PBEsol predicts that monoclinic BaN2 (C2/c, No. 15) has a net magnetization of 0.00 μ_B/atom.
r²SCAN gives Sr3Ru2O7 (I4/mmm) (remark: the magnetic order is undecided) a net magnetization of 0.34 μ_B/atom.
r²SCAN gives hexagonal Cu3Sn (P6_3/mmc, No. 194) a net magnetization of 0.00 μ_B/atom.
r²SCAN gives triclinic Mn2Al13 (P-1, No. 2) a net magnetization of 0.00 μ_B/atom.
r²SCAN predicts that orthorhombic Ba3MoN4 (Pbca, No. 61) has a net magnetization of 0.00 μ_B/atom.
r²SCAN predicts that tetragonal SrSi3 (I4/mmm, No. 139) has a net magnetization of 0.00 μ_B/atom.
r²SCAN gives Ca3ZnO (Pm-3m) a net magnetization of 0.00 μ_B/atom.
r2SCAN+rVV10 gives rhombohedral Na3Au3Sb2 (R-3m, No. 166) a net magnetization of 0.00 μ_B/atom.
r2SCAN+U predicts that rhombohedral Sr5Cr5O14 (R-3m, No. 166) has a net magnetization of 0.00 μ_B/atom.
r2SCAN+U gives tetragonal AcVO4 (I4_1/amd, No. 141) a net magnetization of 0.00 μ_B/atom.
r2SCAN+rVV10 predicts that monoclinic Sr5Ca3Si4 (Pm, No. 6) has a net magnetization of 0.00 μ_B/atom.
r²SCAN gives cubic V2CrCo3Ga2 (Pn-3m, No. 224) a net magnetization of 0.13 μ_B/atom.
r2SCAN+U predicts that rhombohedral NiGeO3 (R-3, No. 148) has a net magnetization of 0.00 μ_B/atom.
r²SCAN predicts that Cu3HfSe4 (P-43m) has a net magnetization of 0.00 μ_B/atom.
r2SCAN+rVV10 gives trigonal BaSn2Cl6 (P-31m, No. 162) a net magnetization of 0.00 μ_B/atom.
r²SCAN predicts that orthorhombic La3NiGe2 (Pnma, No. 62) (remark: the magnetic order is undecided) has a net magnetization of 0.15 μ_B/atom.
r²SCAN gives LaIn5 (Immm) a net magnetization of 0.00 μ_B/atom.
r2SCAN+U+rVV10 predicts that Na4CuO3 (Cc) (remark: the magnetic order is undecided) has a net magnetization of 0.12 μ_B/atom.
r²SCAN gives weberite-type Gd3NbO7 (Cmcm, No. 63) (remark: the magnetic order is undecided) a net magnetization of 0.64 μ_B/atom.
r2SCAN+rVV10 gives tetragonal MgCdGe2As4 (I-4, No. 82) a net magnetization of 0.00 μ_B/atom.
r²SCAN gives rhombohedral Dy2FeCo3 (R-3m, No. 166) (remark: 4f moments left out) a net magnetization of 0.83 μ_B/atom.
r2SCAN+U predicts that Sr(VO)2(PO4)2 (Fdd2) (remark: the magnetic order is undecided) has a net magnetization of 0.13 μ_B/atom.
r2SCAN+U predicts that orthorhombic BaSm2NiO5 (Immm, No. 71) (remark: 4f moments left out) has a net magnetization of 0.00 μ_B/atom.
r²SCAN predicts that cubic UO2 (Fm-3m, No. 225) has a net magnetization of 0.00 μ_B/atom.
r²SCAN predicts that monoclinic GaAlAsP (Cc, No. 9) has a net magnetization of 0.00 μ_B/atom.
r²SCAN predicts that monoclinic La2PtZn (P2_1/m, No. 11) has a net magnetization of 0.00 μ_B/atom.
r²SCAN predicts that orthorhombic Ti2VPt5 (Ibam, No. 72) has a net magnetization of 0.00 μ_B/atom.
r²SCAN predicts that monoclinic YAl3N4 (Cm, No. 8) has a net magnetization of 0.00 μ_B/atom.
r2SCAN+U predicts that monoclinic SrFeSbO5 (C2/c, No. 15) has a net magnetization of 0.00 μ_B/atom.
r²SCAN gives CeAl2Si2 (P-3m1) (remark: the magnetic order is undecided) a net magnetization of 0.23 μ_B/atom.
r²SCAN gives Cd2PtO4 (Pbam) a net magnetization of 0.00 μ_B/atom.
r2SCAN+U predicts that orthorhombic FeSbO3 (Pnma, No. 62) has a net magnetization of 0.00 μ_B/atom.